First-principles data

Formula; System; Functional; Remark; Result
an N vacancy near the interface of pseudomorphic Al0.5Ga0.5N on GaN(0001); 4.2 Å into the GaN from interface 1, the Ga face, (0001), of GaN against Al0.5Ga0.5N, at a site bonded to 4 Ga; hybrid DFT (HSE06); "one site in one model; a metastable level; this method missed its lab check"; "ε_vert(+2→+1) − E_VBM(GaN) 1.36 eV; structural relaxation energy after vertical charging, q = +2 to q = +1 0.94 eV; ε_vert(+1→+2) − E_VBM(GaN) -0.35 eV; structural relaxation energy after vertical charging, q = +1 to q = +2 0.77 eV; mass-weighted distortion ΔQ (+2/+1) 3.6 amu^½ Å"
near-interface V_Ga, fully strained (pseudomorphic) Al₀.₂₅Ga₀.₇₅N on GaN(0001); 6.2 Å into the GaN from interface 1, the Ga face, (0001), of GaN against Al0.25Ga0.75N, at a site bonded to 4 N; hybrid DFT (HSE06); "one site in one model; this method missed its lab check"; "ε_vert(-1→-2) − E_VBM(GaN) 2.42 eV; structural relaxation energy after vertical charging, q = -1 to q = -2 0.60 eV; ε_vert(-2→-1) − E_VBM(GaN) 1.28 eV; structural relaxation energy after vertical charging, q = -2 to q = -1 0.54 eV; mass-weighted distortion ΔQ (-1/-2) 1.8 amu^½ Å"
an N vacancy near the interface of Si3N4 on the polar faces of GaN; 6.0 Å into the GaN from interface 2, the N face, (000-1), of GaN against Si3N4, at a site bonded to 4 Ga; hybrid DFT (HSE06); "one site in one model; this method missed its lab check"; "ε_vert(+1→0) − E_VBM(GaN) 3.66 eV; structural relaxation energy after vertical charging, q = +1 to q = 0 0.70 eV; ε_vert(0→+1) − E_VBM(GaN) 2.15 eV; structural relaxation energy after vertical charging, q = 0 to q = +1 0.81 eV; mass-weighted distortion ΔQ (+1/0) 3.2 amu^½ Å"
N_O near the SiO₂/GaN heterointerface on the polar faces; 2.6 Å into the amorphous SiO2 from interface 2, the N face, (000-1), of GaN against SiO2, at a site bonded to 2 Si; hybrid DFT (HSE06); "one site in one model; includes a wider rearrangement of the stack; not converged with the cell's size; this method missed its lab check; includes rebonding"; "ε_vert(+2→+1) − E_VBM(GaN) 2.50 eV; structural relaxation energy after vertical charging, q = +2 to q = +1 1.79 eV; mass-weighted distortion ΔQ (+2/+1) 13.9 amu^½ Å"